Calculated properties

formula, case, theory, remark, result
"HfCp2Me2 adsorbed on amorphous Si2N2O with 1.7 NH2, 3.4 OH and 3.4 NH per nm²", "coverage 0.85 per nm², intact", rev-vdW-DF2//r2SCAN+rVV10, "not checked against measurements; one small patch, and a learned potential made the glass; the surface is metastable, as it has a lower form", ΔE_ads (negative means binding) -0.81 eV
HCOOH/β-Si₃N₄(0001) adsorption system with site densities of 6.0 per nm² for NH₂ and 6.0 per nm² for NH, "coverage 0.67 per nm², intact", rev-vdW-DF2//r2SCAN+rVV10, not checked against measurements, ΔE_ads (negative means binding) -0.70 eV
"SiH3Me adsorbed on hydroxylated α-Al2O3(0001), with 15.3 bridging OH per nm²", "coverage 0.73 per nm², intact", ωB97M-V//r2SCAN+rVV10, not checked against measurements, ΔE_ads (negative means binding) -0.41 eV
SiMe2Cl2 adsorbed on amorphous HfO2 with 6.7 OH per nm², "coverage 0.84 per nm², intact", RPBE-D3//r2SCAN+rVV10, "not checked against measurements; one small patch, and a learned potential made the glass; at best metastable, as a reacted form is lower in r2SCAN+rVV10; a bond of the surface opens", ΔE_ads (negative means binding) -0.69 eV
"(2,4-dimethylpentadienyl)(ethylcyclopentadienyl)ruthenium adsorbed on amorphous SiO2 with 4.1 F per nm²", "coverage 0.69 per nm², intact", ωB97M-V//r2SCAN+rVV10, "not checked against measurements; one small patch, and a learned potential made the glass; the surface is metastable, as it has a lower form", ΔE_ads (negative means binding) -0.81 eV
"TiCl₄ adsorption on fluorinated monoclinic ZrO₂(001), bridging F coverage 7.5 nm⁻²", "coverage 0.93 per nm², intact", ωB97M-V//r2SCAN+rVV10, not checked against measurements, ΔE_ads (negative means binding) -2.07 eV
"RuH₂(PF₃)₄ adsorbate on RuAl(100), Al-terminated", -, r2SCAN+rVV10//rev-vdW-DF2, "the same calculation in rev-vdW-DF2 missed its lab check; some starts fell apart, so it may be short-lived", "binding energy to the surface (negative if bound) -0.71 eV; E_f (vs. Ru(s), HF(g), PH₃(g), H₂(g)) -9.48 eV"
"Ti(OMe)4 adsorbed on Si(111), with one H on each top Si atom", "coverage 0.87 per nm², intact", ωB97M-V//r2SCAN+rVV10, "not checked against measurements; counts from the monomer, though the vapour can be largely dimers", ΔE_ads (negative means binding) -0.54 eV